crystal  symmetry  case  method  remark  result
IrCo2AgAl4  R-3m, #166  -  SevenNet-l3i5 (machine-learned potential)  without LO-TO splitting  highest zone-center phonon frequency 337 cm⁻¹
Zr4GaSnN2  P-6m2, #187  Zr_Ga (q = 0) center, 32-atom cell, from the pure elements  r2SCAN  doubtful  formation energy 1.55 eV
SrPd2In  P6_3/mmc, #194  Ar_i (q = 0) center, 32-atom cell  r2SCAN  -  density of states within about 0.4 eV of the Fermi level 0.426 states/eV per atom
SrPtIn  P-62m, #189  -  SOGGA  -  density of states within about 0.2 eV of the Fermi level 0.556 states/eV per atom
LaNiGeN  P4/nmm, #129  V_La (q = 0) center, 32-atom cell  HSEsol  -  density of states within about 0.4 eV of the Fermi level 0.294 states/eV per atom
Sc4C2SbP  P-6m2, #187  Sb_P (q = 0) center, 32-atom cell  r2SCAN  -  mean outward shift of the defect site's first shell of neighbours 0.148 Å; largest shift of a host atom 0.160 Å
Zr4TaN4  I4/m, #87  -  HSE06  -  density of states within about 0.2 eV of the Fermi level 0.223 states/eV per atom
TaW4Mo  P-3m1, #164  Ta_W (q = 0) center (next to 3 Mo and 5 W), 36-atom cell  HSE06  -  density of states within about 0.4 eV of the Fermi level 0.332 states/eV per atom
Zr3S5Te  P31m  sheet, 2 layers  HISS  -  theoretical smallest direct gap 2.235 eV
CaPt6B2  P6/mmm, #191  -  r2SCAN  -  lattice constant a 5.561 Å; lattice constant c 5.486 Å; density 13.93 g/cm³; mean distance to the nearest neighbour 2.238 Å; shortest distance between two atoms 2.133 Å
MnCo3Ga2  P-3m1, #164  V_Ga (q = 0) center (site 3 of 3), 36-atom cell, from the pure elements  PBEsol  -  formation energy 3.13 eV
Cs3Cl2Br  P-3m1, #164  Se_Br center, 1 in 4  r2SCAN  -  lattice constant a 5.013 Å; lattice constant c 12.42 Å; mean distance from the doped site to its 6 nearest neighbours 3.669 Å; change in volume per atom 0.397 %
Cd3Zn2SSe4  R3m  (11-20) surface, 6.2 Å film  PBEsol  -  surface energy 0.38 J/m²
MnNi2S6  C2/m, #12  -  r2SCAN  -  net magnetic moment 0.33 μB per atom
Cd3Zn2SeTe4(11-20)  R3m, #160  4.4 Å film  HSE06  -  surface energy 0.19 J/m²
CoPtF6  R-3  (10-10) surface, 7.2 Å film  r²SCAN+rVV10  -  net magnetic moment 0.47 μB per atom
Ca3Ag3Ga  P-1, #2  Al_Ga center, 1 in 4  HSE06  -  density of states within about 0.4 eV of the Fermi level 0.479 states/eV per atom
FePt3  I4/mmm  (100) surface, 5.8 Å film  LDA  -  work function 5.42 eV
Ta3B4  Immm, #71  In_Ta center (7-fold site), 6.67% In  r2SCAN  -  lattice constant a 3.119 Å; lattice constant b 3.312 Å; lattice constant c 14.09 Å; mean distance from the doped site to its 7 nearest neighbours 2.504 Å; change in volume per atom 0.944 %
La5AgIn4(110)  P4/mmm, #123  7.8 Å film  r2SCAN  -  density of states within about 0.2 eV of the Fermi level 1.182 states/eV per atom
InGa2PSb2  Cm  (010) surface, 8.5 Å film  HSE06  -  electron affinity 3.63 eV
Cs2Li3Br5(010)  C2/m, #12  4.3 Å film  PBEsol  -  ionization potential 6.54 eV
L21 MnCo2Si  -  Be_Co center, 1 in 16  r2SCAN  -  density of states within about 0.4 eV of the Fermi level 0.316 states/eV per atom; spin polarisation near the Fermi level 70.53 %; net spin moment of the cell 39 μB; largest spin moment on one atom 3.154 μB
Sr2SH2  P-3m1, #164  -  PBEsol  -  volume 20.4 Å³ per atom
wolframite-type InVO4  P2/c  W substituting for V, 1 in 4  LDA  -  net spin moment of the cell 0.997 μB; largest spin moment on one atom 0.338 μB
TaNbMoP3(010)  Cm, #8  4.9 Å film  PBEsol  -  work function 4.39 eV
YCoSi  P4/nmm, #129  -  r²SCAN+rVV10  -  density of states within about 0.2 eV of the Fermi level 0.569 states/eV per atom
Bi2InSbTe6  -  (010) film, about 10 Å thick (on the ordered crystal's own axes)  PBEsol  -  lattice constant a 4.422 Å; lattice constant b 22.46 Å; mean distance to the nearest neighbour 3.030 Å; height between the outermost atoms 6.258 Å
AlB2-type niobium diboride  -  As_Nb center, 1 in 8  HSE06  -  density of states within about 0.4 eV of the Fermi level 0.269 states/eV per atom
Fe2Co3Pt4(001)  C2/m, #12  22.5 Å film  LDA  -  work function 4.54 eV
Rb4Au2O(010)  C2/m, #12  8.7 Å film  HSE06  -  electron affinity 1.35 eV
aluminum orthoarsenate(100)  Cmmm, #65  6.0 Å film  r2SCAN  -  ionization potential 8.31 eV